First-principles data

DFT (r2SCAN) run on amorphous InGaZnO4 (cooled at 270 K/ps), O atom (bonded to 2 In and 2 Zn; 2.67 Å from the defect) at an O vacancy holding one H (charge +1; as H on metal; the missing O was bonded to 2 In and 1 Zn; nearest metals Zn at 1.9 Å, In at 2.1 Å, In at 2.3 Å, Ga at 3.2 Å and Ga at 3.3 Å) (remark: not checked against measurements; a learned potential made the glass; without the cell's charged background, about 0.2 eV higher per unit of positive charge; with the core hole its sign may differ) finished: initial-state O 1s binding-energy shift (relative to its element's mean in the defect-free film) = -0.01 eV, initial-state O 1s binding-energy shift (relative to the same atom without the defect) = 0.53 eV